According to DFT (PBEsol), the (100) surface plane of tetragonal IrZr₃ (space group I4̄2m) (thickness t = 13.3 Å) has a density of states within about 0.2 eV of the Fermi energy of 1.227 states/eV per atom.
According to MVS, the (001) surface plane of monoclinic Zn₄Pd₂Ba₃ (space group C2/m) (thickness t = 8.8 Å) (remark: doubtful) has a density of states within about 0.2 eV of the Fermi energy of 0.684 states/eV per atom.
At the MS-PBEl level, the (101) surface plane of tetragonal Sn₂Rh₂Sr (space group I4/mmm) (thickness t = 12.3 Å) shows a density of states within about 0.2 eV of the Fermi energy of 0.636 states/eV per atom.
At the r2SCAN+SOC level, the (010) surface of HfPt3Pd4 (space group Immm) (9.9 Å film) shows a density of states within about 0.2 eV of the Fermi energy of 0.789 states/eV per atom.
At the BEEF-vdW level, a film with its surfaces parallel to the (100) planes of SnPd₂Pt₂ (thickness ≈ 9 Å, indexed as {100} in the underlying tetragonal cell, Ni substituted for the outermost Pd) shows a density of states within about 0.2 eV of the Fermi energy of 0.874 states/eV per atom, a spin polarization near the Fermi level of -31.66 % and a largest on-site spin moment of 0.516 μ_B.
According to r2SCAN meta-GGA, the (10-10) surface of Hf6NiSe2 (space group P-62m) (12.7 Å film) has a density of states within about 0.2 eV of the Fermi energy of 0.793 states/eV per atom.
According to DFT (PBEsol), a film with its surfaces parallel to the (101̄0) planes of Sn₂MnY₆ (~14 Å thick, indexed on the ordered crystal's axes) has a density of states within about 0.2 eV of the Fermi energy of 0.924 states/eV per atom and a largest on-site spin moment of 2.511 μ_B.
At the DFT (PBEsol) level, a film with its surfaces parallel to the (100) planes of GaInAu₃Sb (about 8 Å thick, orientation given in the ordered crystal's axes, with cadmium in place of the outermost indium) shows a density of states within about 0.2 eV of the Fermi energy of 0.246 states/eV per atom.